Q: What does B3LYP-D4/C-PCM give for Ge–O bond cleavage by F⁻ in the germanium silicate cluster model GeF₃-OSi(OH)₃ in aqueous solution (3 further explicit waters, etchant at 1 mol/L, associative path) (remark: this method missed its lab check)?
A: The ΔG(lower → upper point) at T = 25 °C using the barrier-determining pair from ωB97M-V is 40.1 kJ mol⁻¹.

Task: estimate the B3LYP-D4/C-PCM result for the aqueous WO₂(OH)-OWO₂OH + Cl⁻ reaction (W–O cleavage, WO₃ cluster model) (3 further explicit waters, etchant at 1 mol/L, a path on which the metal first binds the new group) (remark: this method missed its lab check; rough, as its top isn't a saddle; the metal has fewer neighbors than in many solids, so may react far more easily than its film; the metal may hold too few waters; ωB97M-V's barriers on metals are below measured ones; forms with a further bridge, which can be much lower, were left out).
Answer: ΔG(lower → upper point) at T = 25 °C using the barrier-determining pair from ωB97M-V 41.9 kJ mol⁻¹

Q: What does B3LYP-D4/C-PCM give for the Si-Si bond of SiF-Si at a corner of an H-terminated ten-atom silicon cluster (a (111) surface model), oxidized by H₂O₂ in the presence of HCl in water (3 further explicit waters, etchant at 1 mol/L, its parts already together, multistep oxidation) (remark: this method missed its lab check)?
A: The ΔG(lower → upper point) at T = 25 °C using the barrier-determining pair from ωB97M-V is 96.0 kJ mol⁻¹.

Task: estimate the B3LYP-D4/C-PCM result for the aqueous cleavage of the Si-C bond of Si(OH)2F-CH2SiH3 (a cluster model of SiC or SiCO) by HF with H3O⁺ (3 further explicit waters, etchant at 1 mol/L, its parts already together, associative path) (remark: this method missed its lab check).
Answer: ΔG(lower → upper point) at T = 25 °C using the barrier-determining pair from ωB97M-V 168.5 kJ mol⁻¹

Q: What does B3LYP-D4/C-PCM give for the aqueous cleavage of the Si-O bond of Si(CH3)(OH)2-OSiH3 (a cluster model of a low-k organosilicate) by acid hydrolysis with H3O⁺ (4 further explicit waters, etchant at 1 mol/L, associative path) (remark: this method missed its lab check; probably too high, as the hydronium must stay beside the bond)?
A: The ΔG(lower → upper point) at T = 25 °C using the barrier-determining pair from ωB97M-V is 93.5 kJ mol⁻¹.

Q: What does B3LYP-D4/C-PCM give for the reaction of OH⁻(aq) with the low-k SiOCH model cluster Si(OH)₃-CH₃ that cleaves the Si–C bond (1 further explicit water, etchant at 1 mol/L, associative path) (remark: this method missed its lab check; B3LYP-D4 and ωB97M-V disagree, so the saddle may be misplaced; with so few waters the barrier may be far off)?
A: The ΔG(lower → upper point) at T = 25 °C using the barrier-determining pair from ωB97M-V is 149.2 kJ mol⁻¹.

Q: What does B3LYP-D4/C-PCM give for the aqueous oxidation of the Si-Si bond of SiH3-SiH3 (a cluster model of silicon) by HO2⁻ (4 further explicit waters, etchant at 1 mol/L, multistep oxidation) (remark: this method missed its lab check)?
A: The ΔG(lower → upper point) at T = 25 °C using the barrier-determining pair from ωB97M-V is 60.3 kJ mol⁻¹.

Task: estimate the B3LYP-D4/C-PCM result for Si–Si bond rupture by HF in an aqueous medium for silicon modeled as SiF₃-SiF₃ (3 further explicit waters, etchant at 1 mol/L, associative path) (remark: this method missed its lab check; rough, as its top isn't a saddle).
Answer: ΔG(lower → upper point) at T = 25 °C using the barrier-determining pair from ωB97M-V 73.5 kJ mol⁻¹